Calculated properties

When an In2SbAs(100) slab [No. 115] (15.9 Å film) is calculated with PBE, the surface energy is 0.38 J/m^2.